Si: silicon with 1 C, 1 O and 2 Si added, structure c6750f | PBEsol | E_rel (start = 0): -0.09 eV